First-principles data

| formula | symmetry | system | theory | remark | result |
|---|---|---|---|---|---|
| uncovered (0001) face of ruthenium | - | Ru atom (in C5H5Ru; bonded to 5 C, and to 3 Ru of the surface) of the adsorbed product of the step RuCp2 → Ru(C5H5)* + C5H5*, coverage 0.99 per nm² | RPBE ΔSCF on r2SCAN+rVV10 geometries | not checked against measurements; the product may have lower forms; less sure for a transition metal in a compound | core-level Ru 3d5/2 binding-energy shift (relative to Ru bonded to 10 C in gaseous RuCp2, after adding the adsorbate-free surface's work function) -1.00 eV |
| InGaZnO4 in the amorphous state | - | O atom (bonded to 2 In and 1 Ga; 3.80 Å from the defect) at an O vacancy (charge 0; the missing O was bonded to 3 In; nearest metals In at 1.7 Å, In at 1.8 Å, In at 2.1 Å, Zn at 3.1 Å and In at 3.2 Å) | LAK on r2SCAN geometries | such values missed their lab check; a learned potential made the glass | ¹⁷O quadrupole coupling C_Q (eQV_zz/h) 5.33 MHz |
| dried amorphous SiO2, with strained, exposed Si and 1.4 free OH per nm² | - | band of the symmetric Hf-Cl stretch of Cl bonded to Hf (one mode per cell) at the reacting site after the step O-H* + HfCl4 → O-HfCl3* + HCl, 1.5 nm² cell | PBEsol | one small patch, and a learned potential made the glass; the product may have lower forms | mean bond distance of the stretching bonds 2.311 Å |
| monoclinic HfO2 | P21/c, no. 14 | Ru(Hf) center, net spin 1 μB at charge -1 and 0 μB at charge -2 | DD-r2SCAN | - | charge-state transition level (−1/−2) referenced to the VBM 4.61 eV; charge-state transition level (−1/−2) under the CBM 1.97 eV |
| OH on Si(100)-(2×1) with each dimer atom capped by a single F | - | coverage 0.85 per nm², intact | r2SCAN+rVV10 | at best metastable, as a reacted form is lower in r2SCAN+rVV10; a bond of the surface opens | Bader net charge on the adsorbed molecule or its fragments -0.82 e; adsorption-induced vacuum level shift -0.44 eV; magnitude of the net Hirshfeld spin moment on the adsorbate 0.00 μ_B |
| bare Mo(110) | - | MoO2Cl2 adsorbed on a full inhibitor layer of trichloro(propyl)silane (bound by Si(nPr)Cl3 → SiC3H7* + 3 Cl*; 2.0 per nm²), less one molecule per cell,, 1.54 nm² cell, gas at 10 Pa | transition-state theory on rev-vdW-DF2//r2SCAN+rVV10 | not checked against measurements; the inhibitors move aside, over an unknown barrier; the reference layer relaxed to a lower form; with estimated vibrations | log10 θ_mol,eq (fractional, non-reactive) at 400 °C 0.0 |